Within TM, the cobalt silicide Co5Si6 (Immm, orthorhombic) is found to have a density of states within about 0.4 eV of the Fermi energy of 0.369 states/eV per atom, a spin polarization around the Fermi energy of -21.17 % and a maximum local spin moment of 0.845 Bohr magnetons. Within DFT (r2SCAN), intermetallic TaNb2Mo13 (P4/mmm, tetragonal) (remark: doubtful) is found to have a density of states within about 0.4 eV of the Fermi energy of 0.449 states/eV per atom. Within MS1, the lanthanum silver oxide LaAg3O4 (Pm-3n, cubic) (at the lattice parameters of LaCu3O4) is found to have a density of states within about 0.4 eV of the Fermi energy of 0.285 states/eV per atom. the potassium barium molybdenum selenide KBaMo6Se6 (P-6, hexagonal) was studied in optB88-vdW, where its density of states within about 0.4 eV of the Fermi energy equals 0.304 states/eV per atom. Zr4Ir3RhPt4Zn4 (P-43m, cubic) was studied in SCAN+rVV10, where its density of states within about 0.4 eV of the Fermi energy equals 0.500 states/eV per atom. Within TPSS, CaZn (Cmcm) is found to have a density of states within about 0.4 eV of the Fermi energy of 0.766 states/eV per atom. Within hybrid DFT (HSE06), Au2ZnGa3 (Pn-3m) (remark: doubtful) is found to have a density of states within about 0.4 eV of the Fermi energy of 0.307 states/eV per atom. Within DFT (PBEsol), intermetallic Fe3Co6Ni2Pd4 (Cm, monoclinic) (Cm configuration, 67% heteroatomic pairs) is found to have a density of states within about 0.4 eV of the Fermi energy of 1.185 states/eV per atom, a spin polarization around the Fermi energy of -61.51 % and a maximum local spin moment of 2.642 Bohr magnetons. Within DFT (LDA), the yttrium germanide Y4Ge3 (I-43d, cubic) (external pressure of 1.5 GPa) is found to have a density of states within about 0.4 eV of the Fermi energy of 0.426 states/eV per atom. GaAl5N5Sb (P3m1, trigonal) was studied in r2SCAN+rVV10, where its density of states within about 0.4 eV of the Fermi energy equals 0.089 states/eV per atom. Within DFT (PBEsol), the titanium tungsten aluminum carbide Ti3W3Al2C4 (P3m1, trigonal) (-0.8% [0001] uniaxial strain) is found to have a density of states within about 0.4 eV of the Fermi energy of 0.376 states/eV per atom, an energy difference ΔE with respect to the unstrained lattice of 0.778 meV per atom and a longitudinal stress in uniaxial tension (+) or compression (−) of -2.510 GPa. Within DFT (PBEsol), intermetallic Ni6Au2SnPb11 (Pm, monoclinic) is found to have a density of states within about 0.4 eV of the Fermi energy of 0.490 states/eV per atom.